Computed values

compound, symmetry, case, functional, remark, net moment [μB per atom]
tetragonal SmRu2Si2, I4/mmm, "(100) facet, 4.2 Å thin film", DFT-LDA, -, 1.12
monoclinic TiAgIn, C2/m, -, BEEF-vdW, -, 0.22
monoclinic VNbO4, C2/m, "(001) facet, 18.7 Å thin film", HISS, -, 0.33
cubic TiCrMnAl, F-43m, "(110) facet, 8.4 Å thin film", GGA-PBEsol, -, 1.01
trigonal CrGa2S4, P-3m1, "nanosheet, 1 layer thick", rVV10, -, 0.30
tetragonal Hf5Co4Pd, P4/mmm, "(110) facet, 8.8 Å thin film", HSE06 hybrid DFT, -, 0.30
tetragonal Mn2FeB2, P4/mbm, "(101) facet, 5.1 Å thin film", GGA-PBEsol, -, 1.02
rhombohedral RuCo6, R-3, "(10-11) facet, 8.3 Å thin film", GAM, -, 1.82
tetragonal Pt2Ni, I4/mmm, -, N12, -, 0.47
trigonal MnPbTeO6, P312, "(11-20) facet, 10.2 Å thin film", r2SCAN meta-GGA, not the ground state, 0.33
Ni3Sn-type UPt3, -, "(0001) facet, 9.9 Å thin film", DFT-LDA, -, 0.33
orthorhombic CrAl, Imma, "(110) facet, 8.6 Å thin film", TASK, doubtful, 0.77
Co8SiGe3, Pm, -, r2SCAN meta-GGA, -, 0.55
Co2NiGa, P4/mmm, -, rVV10+SOC, -, 0.72
BaVF6, R-3, -, r2SCAN meta-GGA, -, 0.12
tetragonal CrPd8, I4/mmm, "(100) facet, 4.1 Å thin film", r2SCAN meta-GGA, not the ground state, 0.44